DFT results

DFT (PBEsol) predicts that a single Mn adatom on bare Ge(100), with buckled dimers (p(2×2)) (including any reaction with the surface) (remark: the same calculation in r2SCAN+rVV10 missed its lab check; an atom lies within the surface; it reacts with the surface, and a lower structure may well be missing) has an energy required to remove the adatom from the surface to vacuum as a free atom of 3.10 eV.